Computed values

Calculations on AuLu2KO4 (No. 164) with an optimally tuned hybrid (PBE-based, with a spin-orbit correction) yield a calculated direct–fundamental bandgap difference (optimally tuned hybrid functional) of 0.00 eV.
With an optimally tuned hybrid (PBE-based, with a spin-orbit correction), we obtain for Ga2BaGeSe6 (No. 1) a calculated direct–fundamental bandgap difference (optimally tuned hybrid functional) of 0.13 eV.
With an optimally tuned hybrid (PBE-based, with a spin-orbit correction), we obtain for AlIn3N4 (No. 31) a calculated direct–fundamental bandgap difference (optimally tuned hybrid functional) of 0.00 eV.
With an optimally tuned hybrid (PBE-based, with a spin-orbit correction), we obtain for HfBiO3Br (No. 129) a calculated direct–fundamental bandgap difference (optimally tuned hybrid functional) of 0.54 eV.
With an optimally tuned hybrid (PBE-based, with a spin-orbit correction), we obtain for MgLi2SiSe4 (No. 82) a calculated direct–fundamental bandgap difference (optimally tuned hybrid functional) of 0.00 eV.
With an optimally tuned hybrid (PBE-based), we obtain for MgLiF3 (No. 161) a calculated direct–fundamental bandgap difference (optimally tuned hybrid functional) of 0.00 eV, a tuned short-range Hartree–Fock exchange fraction of 47.8 % and a spread Ω of the Wannier function used in the optimal tuning of 0.56 Å².
Calculations on Ca4SeS3 (No. 221) with an optimally tuned hybrid (PBE-based, with a spin-orbit correction) yield a calculated direct–fundamental bandgap difference (optimally tuned hybrid functional) of 0.00 eV.
Calculations on double perovskite InSr2SbO6 with an optimally tuned hybrid (PBE-based, with a spin-orbit correction) yield a calculated direct–fundamental bandgap difference (optimally tuned hybrid functional) of 0.05 eV.
With an optimally tuned hybrid (PBE-based, with a spin-orbit correction), we obtain for BiBaO2I (No. 63) a calculated direct–fundamental bandgap difference (optimally tuned hybrid functional) of 0.18 eV.
With an optimally tuned hybrid (PBE-based), we obtain for BeLiPO4 (No. 33) a calculated direct–fundamental bandgap difference (optimally tuned hybrid functional) of 0.06 eV, a tuned short-range Hartree–Fock exchange fraction of 38.0 % and a spread Ω of the Wannier function used in the optimal tuning of 1.50 Å².
With an optimally tuned hybrid (PBE-based, with a spin-orbit correction), we obtain for rhombohedral GaLaO3 (No. 167) a calculated direct–fundamental bandgap difference (optimally tuned hybrid functional) of 0.11 eV.
Calculations on NaTbO2 (C2) (permittivity: PBEsol) with an optimally tuned hybrid (PBE-based, from PBEsol's permittivity) (remark: 4f levels left out) yield a calculated direct–fundamental bandgap difference (optimally tuned hybrid functional) of 0.05 eV, a tuned short-range Hartree–Fock exchange fraction of 27.6 % and a spread Ω of the Wannier function used in the optimal tuning of 1.11 Å².
With an optimally tuned hybrid (PBE-based, with a spin-orbit correction), we obtain for GaSbO4 (No. 109) a calculated direct–fundamental bandgap difference (optimally tuned hybrid functional) of 0.00 eV.
Calculations on BiSeI (No. 62) with an optimally tuned hybrid (PBE-based, with a spin-orbit correction) yield a calculated direct–fundamental bandgap difference (optimally tuned hybrid functional) of 0.06 eV.
Calculations on BiSr3O3Br3 (No. 160) with an optimally tuned hybrid (PBE-based, with a spin-orbit correction) yield a calculated direct–fundamental bandgap difference (optimally tuned hybrid functional) of 0.27 eV.
Calculations on CsBF4 (I41/amd) with an optimally tuned hybrid (PBE-based, with a spin-orbit correction) yield a calculated direct–fundamental bandgap difference (optimally tuned hybrid functional) of 0.00 eV.